{"formula": "rock-salt barium oxide", "xc": "r2SCAN, at 300 K with vibrations", "equilibrium volume at 300 K (r2SCAN + phonons) [Å³ per atom]": 21.62}
{"formula": "silicon ditelluride", "sg": "P6_3mc", "xc": "r2SCAN+rVV10", "formation energy ΔE_cp relative to the most competing phases [meV atom⁻¹]": 121, "DOS at E_F [per eV per atom]": 0.53}
{"formula": "HfZr2Cl6", "sg": "Cm", "case": "hydrogen interstitial", "xc": "r2SCAN+rVV10, against HSE06's band edges", "acceptor energy level E_A measured from the top of the valence band [eV]": 1.30, "H⁺ interstitial formation energy at the valence band edge [eV]": 0.33}
{"formula": "Ca16AuTi15O48", "sg": "P-1", "xc": "r2SCANh", "remark": "the magnetic order is undecided", "net magnetic moment μ [μB/atom]": 0.01}
{"formula": "CuAu7 (001) surface", "sg": "I4/mmm", "xc": "r2SCAN", "E_surf [J m-2]": 0.97}
{"formula": "MnGaO3", "sg": "P-1", "xc": "r2SCAN", "maximum local magnetic moment [Bohr magnetons]": 3.19, "volume magnetization μ_0M [T]": 0.00, "energy of the lowest non-ferromagnetic order relative to the ferromagnetic state [meV per magnetic atom]": -26.5}
{"formula": "ScHf3C4 (100) surface", "sg": "Pm-3m", "xc": "r2SCAN", "E_surf [J m-2]": 1.82}
{"formula": "PbBi6O8(SO4)3", "sg": "P-1", "xc": "r2SCAN", "density ρ [g/cm³]": 7.95, "formation energy ΔE_cp relative to the most competing phases [meV atom⁻¹]": 25, "crystal binding energy relative to isolated atoms [eV/atom]": 4.14}